Within r2SCAN+rVV10, Hg substituting for Ga (site 2 of 5) in Rh3Ga5 [P-1] (1 in 20) is found to have a substitution energy E_sub of 1.67 eV.